| crystal | space group | system | method | remark | result |
|---|---|---|---|---|---|
| θ-aluminium oxide | - | fluorine-vacancy pair (F_{O}–V_{O}), charge 0, spin 1/2, on the O site with 3 Al at a mean 1.83 Å and the O site with 3 Al at a mean 1.79 Å, about C1 symmetry, nucleus: O with 4 Al at 1.84 to 2.00 Å, 3.21 Å from the atom with the most spin | r2SCAN on HSE06 geometries | in a test radical the isotropic part was over 25% off the all-electron value | isotropic ¹⁷O hyperfine coupling a -33.8 MHz; axial ¹⁷O hyperfine coupling b (A∥ = a + 2b) -3.48 MHz |
| quartz (silicon dioxide) | P3221 | sulfur-oxygen pair (S_{O}–O_{i}), charge -1, spin 1/2, about C1 symmetry, nucleus: O with 2 Si at 1.59 to 1.77 Å, part of the defect, 2.4 Å from the atom with the most spin | PBEsol on HSE06 geometries | this charge is never the stable one | isotropic ¹⁷O hyperfine coupling a -30.4 MHz; axial ¹⁷O hyperfine coupling b (A∥ = a + 2b) -34.3 MHz; net spin on the atom (in its Voronoi cell) 0.206 electrons |
| monoclinic hafnium dioxide | P21/c | indium-scandium pair (In_{Hf}–Sc_{Hf}), charge -1, spin 1/2, about C1 symmetry, nucleus: O with 1 Hf at 2.10 Å, 1 Sc at 2.10 Å, 1 In at 2.40 Å and 1 O at 2.40 Å, with the most spin | r2SCAN on HSE06 geometries | a lower, rearranged state exists; in a test radical the isotropic part was over 25% off the all-electron value | isotropic ¹⁷O hyperfine coupling a -82.1 MHz; axial ¹⁷O hyperfine coupling b (A∥ = a + 2b) -98.8 MHz |
| baddeleyite (zirconium oxide) | - | magnesium-yttrium pair (Mg_{Zr}–Y_{Zr}), charge 0, spin 1/2, about C1 symmetry, nucleus: O with 3 Zr at 2.06 to 2.16 Å, 3.33 Å from the atom with the most spin | DD-PBE0 on HSE06 geometries | - | isotropic ¹⁷O hyperfine coupling a -12.6 MHz; axial ¹⁷O hyperfine coupling b (A∥ = a + 2b) -11.7 MHz; quadrupole coupling eQVzz/h of ¹⁷O 0.70 MHz; net spin on the atom (in its Voronoi cell) 0.068 electrons |
| tetragonal strontium titanium oxide | I4/mcm | osmium on the titanium site (Os_{Ti}), charge +2, spin 1, about C1 symmetry, nucleus: O with 2 Ti at 1.87 to 2.05 Å and 2 Sr at 2.69 to 2.70 Å, 4.29 Å from the atom with the most spin | DD-PBE0 on HSE06 geometries | some of the distortion may be the host's own | isotropic ¹⁷O hyperfine coupling a -0.66 MHz; axial ¹⁷O hyperfine coupling b (A∥ = a + 2b) -0.79 MHz; quadrupole coupling eQVzz/h of ¹⁷O -0.86 MHz; net spin on the atom (in its Voronoi cell) 0.009 electrons |
| beta-gallia | C2/m | calcium-lithium pair (Ca_{Ga}–Li_{i}), charge +1, spin 1/2, on the Ga site with 6 O at a mean 2.00 Å, about C1 symmetry, nucleus: O with 2 Ga at 1.91 to 2.07 Å and 1 Ca at 2.31 Å, with the most spin | PBEsol on HSE06 geometries | - | isotropic ¹⁷O hyperfine coupling a -25.3 MHz; axial ¹⁷O hyperfine coupling b (A∥ = a + 2b) -77.1 MHz; quadrupole coupling eQVzz/h of ¹⁷O -7.06 MHz; net spin on the atom (in its Voronoi cell) 0.525 electrons |
| HfZrO4 | Pc | Ta on Hf's site next to Y on Zr's site, polar orthorhombic phase, Hf and Zr in alternate (001) planes, charge -1, spin 1/2, about C1 symmetry, nucleus: O with 1 Hf at 2.09 Å, 2 Zr at 2.17 to 2.21 Å and 1 Ta at 2.27 Å, 2.27 Å from the atom with the most spin | r2SCAN on HSE06 geometries | in a test radical the isotropic part was over 25% off the all-electron value | isotropic ¹⁷O hyperfine coupling a -3.34 MHz; axial ¹⁷O hyperfine coupling b (A∥ = a + 2b) -3.54 MHz |
| rocksalt magnesia | - | lithium-titanium pair (Li_{Mg}–Ti_{Mg}), charge 0, spin 1/2, about Cs symmetry, nucleus: O with 5 Mg at 2.11 to 2.13 Å and 1 Ti at 2.13 Å, 2.13 Å from the atom with the most spin | PBEsol on HSE06 geometries | - | isotropic ¹⁷O hyperfine coupling a 1.99 MHz; axial ¹⁷O hyperfine coupling b (A∥ = a + 2b) -3.83 MHz; quadrupole coupling eQVzz/h of ¹⁷O -0.73 MHz; net spin on the atom (in its Voronoi cell) 0.029 electrons |
| bixbyite In2O3 | Ia-3 | Ga on In's site next to Mg on In's site, charge 0, spin 1/2, on the In site with 6 O at a mean 2.18 Å and the In site with 6 O at a mean 2.19 Å, about C1 symmetry, nucleus: O with 1 Ga at 2.15 Å, 1 Mg at 2.15 Å and 1 In at 2.33 Å, with the most spin | DD-PBE0 on HSE06 geometries | a lower, rearranged state exists | isotropic ¹⁷O hyperfine coupling a -47.5 MHz; axial ¹⁷O hyperfine coupling b (A∥ = a + 2b) -114 MHz; quadrupole coupling eQVzz/h of ¹⁷O -13.0 MHz; net spin on the atom (in its Voronoi cell) 0.764 electrons |
| zircon (ZrSiO4) | - | lanthanum on the zirconium site (La_{Zr}), charge +1, spin 1, about C1 symmetry, nucleus: O with 1 Si at 1.65 Å and 1 Zr at 2.11 Å, with the most spin | PBEsol on HSE06 geometries | the defect's images may have set the spin's place | isotropic ¹⁷O hyperfine coupling a -16.0 MHz; axial ¹⁷O hyperfine coupling b (A∥ = a + 2b) -33.2 MHz; quadrupole coupling eQVzz/h of ¹⁷O -6.04 MHz; net spin on the atom (in its Voronoi cell) 0.424 electrons |
| rutile titania | - | osmium on the titanium site (Os_{Ti}), charge -1, spin 1/2, about C2h symmetry, nucleus: O with 3 Ti at 1.95 to 1.96 Å, 4.09 Å from the atom with the most spin, mean of 4 alike | HSE | - | isotropic ¹⁷O hyperfine coupling a -0.21 MHz; axial ¹⁷O hyperfine coupling b (A∥ = a + 2b) -0.36 MHz; quadrupole coupling eQVzz/h of ¹⁷O 1.72 MHz; field-gradient asymmetry η 0.79; net spin on the atom (in its Voronoi cell) 0.002 electrons; net p spin on the atom (in its PAW sphere) 0.001 electrons |
| HfSiO4 | I41/amd | Al on Si's site next to N on O's site, charge +1, spin 1/2, about C1 symmetry, nucleus: O with 1 N at 1.43 Å, 1 Si at 1.75 Å and 2 Hf at 2.42 to 2.43 Å, 1.43 Å from the atom with the most spin | PBEsol on HSE06 geometries | this charge is never the stable one | isotropic ¹⁷O hyperfine coupling a -8.73 MHz; axial ¹⁷O hyperfine coupling b (A∥ = a + 2b) -11.7 MHz; quadrupole coupling eQVzz/h of ¹⁷O -11.4 MHz; net spin on the atom (in its Voronoi cell) 0.059 electrons |
| wurtzite zinc(II) oxide | - | sulfur-sulfur pair (S_{O}–S_{O}), charge +1, spin 1/2, about Cs symmetry, nucleus: O with 4 Zn at 1.93 to 1.99 Å, 3.36 Å from the atom with the most spin, mean of 2 alike | r2SCAN on HSE06 geometries | this charge is never the stable one; in a test radical the isotropic part was over 25% off the all-electron value | isotropic ¹⁷O hyperfine coupling a -9.67 MHz; axial ¹⁷O hyperfine coupling b (A∥ = a + 2b) -7.44 MHz |